An O atom (bonded to 2 In and 2 Zn; 3.63 Å from the defect) at an O vacancy (charge +2; the missing O was bonded to 1 In and 3 Zn; nearest metals Zn at 1.9 Å, Zn at 2.1 Å, In at 2.6 Å, Zn at 2.9 Å and Ga at 3.3 Å) in InGaZnO4 quenched into the amorphous state at 270 K ps⁻¹ was studied in DFT (r2SCAN) (remark: such values missed their lab check; a learned potential made the glass; includes a lasting rearrangement of the glass), where its ¹⁷O quadrupole coupling constant (C_Q) equals 4.77 MHz and its asymmetry parameter η of the electric field gradient tensor equals 0.77.